Calculated properties

crystal & system & method & remark & result \\
\hline
diamond-cubic Ge & B$_\text{Ge}$–Si$_\text{Ge}$ complex, at the measured lattice, charge -1, atom: Si with 1 B at 2.08 Å and 3 Ge at 2.44 Å, part of the defect & PBEsol ΔSCF on r2SCAN geometries & such values missed their lab check; one k-point can split like atoms by about 0.3 eV; the frozen core may make Si's shifts 10 to 20% too large & Si 2p BE shift referenced to the silicon-on-germanium defect with charge 0 -0.20 eV \\
methylated amorphous SiO$_2$ as a model for SiOCH, with 2.8 Si–CH$_3$ nm⁻² and 1.4 OH nm⁻² & isopropanol adsorbed, slab cell with a surface area of 1.45 nm² & r2SCAN+rVV10 & not checked against measurements; one patch of a glass that a learned potential made; the slab may have a lower form & E$_{ads}$ of the molecule (negative = bound) -0.84 eV \\
amorphous Al$_2$O$_3$ with 7.2×10¹⁴ OH/cm² & reaction [C8H17S]* + MoO2Cl2 → Cl* + [C8H17S]MoO2Cl at a full inhibitor layer of 1-octanethiol (bound by OctSH + OH* → C8H17S* + H2O; 4.5 per nm²), slab cell with a surface area of 1.11 nm² & optB88-vdW//r2SCAN+rVV10 & not checked against measurements; one patch of a glass that a learned potential made; the slab has a lower form & reaction energy to the adsorbed products, relative to the separated reactants -0.93 eV; reaction energy including product desorption, relative to the separated reactants 0.66 eV \\
Ba-substituted Ruddlesden-Popper Sr$_3$Ti$_2$O$_7$ (4 Ba on Sr sites per 2 f.u.) & lowest arrangement found, stress-free, space group Fmm2, the ideal Ruddlesden-Popper cell's axes a ≤ b & r2SCAN+rVV10 & not checked against measurements; functionals disagree on whether it's polar; includes local shifts around the defects & mean Ti polar displacement along the a axis 0.055 Å; site-averaged Ti polar displacement δ$_b$ 0.055 Å; average polar shift of Ti in the c direction 0.000 Å \\
Al(Me-amd)(CH3)2 adsorbed on Ni(111) & Me-amd: N,N'-dimethylacetamidinate & rev-vdW-DF2 & - & nearest surface Ni distance from adsorbate Al 2.52 Å; nearest surface Ni distance from adsorbate N 1.94 Å; d_Al–C of the adsorbed species 2.00 Å; d_Al–N of the adsorbed species 2.06 Å; longest intra-adsorbate C-N bond length 1.48 Å; r(C–C) within the adsorbate 1.50 Å \\
Cl-terminated Si(001)-(2×1) except at the reaction site & reaction GeH4(g) → GeH3* + H* (dissociative adsorption) at the two atoms of one dimer (bare Si and bare Si), lateral cell area of 2.36 nm² & transition-state theory on HSE06-D3(BJ)//r2SCAN+rVV10 with a CCSD(T) cluster correction & r2SCAN+rVV10 missed its lab check on barriers & log10 of the gas-surface reaction rate in s⁻¹ per free site at a reactant gas pressure of 1 Torr and 400 °C 3.5; log10 of the gas-surface reaction rate in s⁻¹ per free site at a reactant gas pressure of 1 Torr and 600 °C 3.4; log10 of the gas-surface reaction rate in s⁻¹ per free site at a reactant gas pressure of 1 Torr and 800 °C 3.4; log10 of the gas-surface reaction rate in s⁻¹ per free site at a reactant gas pressure of 1 Torr and 1000 °C 3.4; log10 of the rate constant in s⁻¹ from the adsorbed state at 400 °C 9.6; log10 of the rate constant in s⁻¹ from the adsorbed state at 600 °C 10.2 \\
SiHF adsorbate on Si-terminated RhSi(011) with the MnP structure (lattice axes b < a < c) & - & rev-vdW-DF2 & this method missed its lab check & E$_{form}$ (ref. HF(g), SiH$_4$(g), H$_2$(g)) -2.21 eV \\
dissociation of adsorbed cyclo[C(CH)CHCHCHCH] into cyclo[C(C)CHCHCHCH]* and H* on Rh(211) & - & non-spin-polarized r2SCAN+rVV10//rev-vdW-DF2 in VASP & the same calculation in rev-vdW-DF2 missed its lab check; these minima needn't be the lowest & E$_{TS}$ − E$_{min}$, with min the local minimum just before the transition state 0.205 eV; reverse barrier from the local minimum just after the transition state 0.577 eV \\
wurtzite-structure GaN with 16.7% of its cation sites occupied by Lu & (0001) film, equibiaxial strain +1%, one SQS realization, cell contents Ga$_{40}$Lu$_8$N$_{48}$ & r2SCAN meta-GGA & not checked against measurements & static relative permittivity ε$_r$ normal to c at constant strain 10.40; ε$_∥$(0) for E ∥ c at fixed strain 12.12 \\
the aqueous cleavage of the Si-N bond of Si(NH2)3-N(SiH3)2 (a cluster model of silicon nitride) by H2PO4⁻ & 3 further explicit waters, etchant at 1 mol/L, associative path & PBE0-D3(BJ)/SMD//B3LYP-D4 & this method missed its lab check & Gibbs free energy of the product complex relative to the separated reactants at 25 °C -66.7 kJ/mol \\
yttrium substituted on the hafnium site at the 180° domain wall on (100) in ferroelectric Pca2_1 HfO$_2$ & with the tetragonal pattern reversed and the polar layers in register, charge -1, defect at (0, 0, 0) of the non-polar parent's cell, one defect per 51 Å² of wall & HSE06 on r2SCAN+rVV10 geometries & not checked against measurements; uncorrected for its images' field, which can attract the wall & defect-to-DW binding energy (positive means attraction) 0.137 eV; magnitude of the energy change of the defect from one domain to the other 0.004 eV \\
initially bare Al(100), after adsorbing 18.9 F per nm² & 1.27 nm² cell & r2SCAN+rVV10 & a rebuilt layer, which a real surface needn't reach; from a provisional projection & mean Al–Al back-bond ICOHP before modification (intact bonds, lifted surface Al bonded to 6 added F) -2.58 eV; post-modification mean ICOHP of intact back-bonds to Al, for lifted surface Al bonded to 6 added F -0.38 eV \\
In_4 on Ru(0001)-(2×2)-O (0.25 ML, hcp sites) & minimum-energy piled-up or vertical arrangement & r2SCAN+rVV10 & the slab's magnetism may be an artefact & minimum In–In distance within the cluster 2.80 Å; shortest adsorbate–Ru(surface) distance 2.56 Å; Σq_Bader over the cluster atoms 1.29 e; net Hirshfeld spin moment of the cluster 0.0 Bohr magnetons; adhesion energy relative to the free cluster frozen in its supported geometry (positive = bound) 7.83 eV \\
SiH$_2$Cl$_2$ adsorbed at the bare ($\bar{1}$11) face of monoclinic ZrO$_2$ & coverage 0.75 per nm², reacted: split into SiH2Cl (on O and Zr) and Cl (on Zr), 1 Si-Cl bond opened & rev-vdW-DF2//r2SCAN+rVV10 & not checked against measurements; other products may be lower & E$_{ads}$ for reactive adsorption from the gas phase (negative if exothermic) -2.35 eV \\
O-site N dopant in amorphous InGaZnO (In/Ga/Zn = 1/2/1) & E$_F$ = E$_C$, relative to ½N$_2$ and ½O$_2$, O site with neighbors Ga (1.84 Å), Ga (1.93 Å), In (2.10 Å) and Zn (2.30 Å) in the pristine host & r2SCAN meta-GGA & a learned potential made the glass; not checked against measurements, and a related check on crystals missed; a single hole may be bound too weakly; one site in one model & E$_f$ (q = 0) 4.60 eV \\
an extra Bi atom in fluorosilicate glass (SiOF) with 7% F & charge 0, mean over cells & DD-PBE0 on r2SCAN geometries & not checked against measurements; the glass is a bond-switching model & E$_m$ for migration 10 Å away from the lowest-energy site 2.18 eV \\